* Y2Ta2GeSi [P4mm]: DFT-r2SCAN distance between the nearest tantalum and silicon atoms 2.71 Å, distance between the nearest tantalum and germanium atoms 2.77 Å, distance between the nearest yttrium and germanium atoms 2.96 Å, distance between the nearest yttrium and silicon atoms 2.97 Å
* Na2PaTe3 [C2/m]: r²SCAN+rVV10 distance between the nearest protactinium and tellurium atoms 3.09 Å, distance between the nearest sodium and tellurium atoms 3.15 Å
* Sc₂FeSnSi [C2/m]: DFT-r2SCAN distance between the nearest iron and silicon atoms 2.33 Å, distance between the nearest iron and tin atoms 2.68 Å, distance between the nearest scandium and silicon atoms 2.75 Å, distance between the nearest scandium and iron atoms 2.80 Å
* BaPdPtGa₃ [Cmcm]: DFT-r2SCAN distance between the nearest platinum and gallium atoms 2.32 Å, distance between the nearest palladium and gallium atoms 2.33 Å, distance between the nearest barium and gallium atoms 3.27 Å
* Ca₃VPd₁₂ [P4/mmm]: DFT-r2SCAN distance between nearest palladium atoms 2.70 Å, distance between the nearest vanadium and palladium atoms 2.70 Å, distance between the nearest calcium and palladium atoms 2.85 Å
* Ti₄AuZnC₂ [P-6m2]: DFT-r2SCAN distance between the nearest titanium and carbon atoms 2.11 Å, distance between the nearest titanium and zinc atoms 2.85 Å, distance between the nearest titanium and gold atoms 2.86 Å
* Pd₃As₂ [Ibam]: DFT-r2SCAN distance between the nearest palladium and arsenic atoms 2.46 Å
* RbNaAg₂Cl₄ [I222]: r²SCAN+rVV10 distance between the nearest silver and chlorine atoms 2.43 Å, distance between the nearest sodium and chlorine atoms 2.66 Å, distance between the nearest rubidium and chlorine atoms 3.26 Å
* SrCoRuSi2 [I-4m2]: DFT-r2SCAN distance between the nearest cobalt and silicon atoms 2.31 Å, distance between the nearest ruthenium and silicon atoms 2.31 Å, distance between the nearest strontium and silicon atoms 3.27 Å
* V₂MnRu₃ [P4/mmm]: DFT-r2SCAN distance between the nearest vanadium and ruthenium atoms 2.49 Å, distance between the nearest manganese and ruthenium atoms 2.71 Å
* Cs₃AcNb₂O₈ [P-3m1]: DFT-r2SCAN distance between the nearest niobium and oxygen atoms 1.79 Å, distance between the nearest actinium and oxygen atoms 2.50 Å, distance between the nearest cesium and oxygen atoms 2.82 Å
* NiPdGa [P4/nmm]: DFT-r2SCAN distance between the nearest nickel and gallium atoms 2.40 Å, distance between the nearest palladium and gallium atoms 2.51 Å
* YSc₅P₆ [C2/m]: DFT-r2SCAN distance between the nearest scandium and phosphorus atoms 2.63 Å, distance between the nearest yttrium and phosphorus atoms 2.76 Å
* SrMgAu₂Al₂ [P-3m1]: DFT-r2SCAN distance between the nearest gold and aluminum atoms 2.58 Å, distance between the nearest magnesium and aluminum atoms 2.92 Å, distance between the nearest strontium and gold atoms 3.48 Å
* Na₂Co(NO₃)₄ [P2₁/c]: r²SCAN+U distance between the nearest nitrogen and oxygen atoms 1.22 Å, distance between the nearest cobalt and oxygen atoms 2.04 Å, distance between the nearest sodium and oxygen atoms 2.35 Å
* TiRhIrZn [F-43m]: DFT-r2SCAN distance between the nearest rhodium and zinc atoms 2.63 Å, distance between the nearest titanium and iridium atoms 2.63 Å, distance between the nearest titanium and rhodium atoms 2.63 Å